DFT results

| compound | system | functional | remark | binding energy (positive if bound) relative to interstitial H 4.9 Å into the amorphous Al2O3 (Fermi level at mid-gap of bixbyite In2O3) [eV] |
|---|---|---|---|---|
| O vacancy–H complex near the amorphous Al<sub>2</sub>O<sub>3</sub>/bixbyite In<sub>2</sub>O<sub>3</sub>(001) interface | 1.9 Å into the amorphous Al2O3 from interface 1 | DFT-r2SCAN | one site in one model; includes a wider rearrangement of the stack; a lower structure may be missing; the passivant doesn't stay bonded at the defect; binding against interstitial H probably comes from the glass's unlike sites, not an attraction; its depth differs with its charge; not checked against measurements | 0.97 |